According to r2SCAN+rVV10, a Sn atom (bonded to 2 N) of gaseous bis(bis(trimethylsilyl)amido)tin (Sn(hmds)2) (single molecule in vacuum) has a bonded Sn–N distance of 2.09 angstrom.